the (011) surface of non-polar orthorhombic (Pbcn) HfO2, with water at a chemical potential of -1.0 eV from a free molecule's energy at 0 K, lowest termination found; r2SCAN+rVV10 (remark: this method missed its lab check); surface energy: 1.16 J m-2